Calculations on SiH$_{2}$I adsorbed at Ni/Si-terminated NiSi(111) with 1.9 nm⁻² of pre-adsorbed Me-amd (1.54 nm² cell, Me-amd: N,N'-dimethylacetamidinate) with rev-vdW-DF2 (remark: the layer rearranges into a higher form than its reference, and a lower one may exist; the search may have missed a lower arrangement of the layer) yield a shortest silicon-silicon bond from adsorbate to surface of 2.33 Å, an intramolecular Si–H bond length of the adsorbed species of 1.50 Å and an intramolecular Si–I bond length of the adsorbed species of 2.54 Å.